First-principles data

Ge₅SiN₈ (space group R3̄m), +1.5% (112̄0) biaxial strain
functional: PET-MAD-S 1.6+D3(BJ) (machine-learned potential)
mean atomic volume: 10 Å3/atom

GeSi2N4 (space group R3m)
functional: rev-vdW-DF2
mean atomic volume: 9 Å3/atom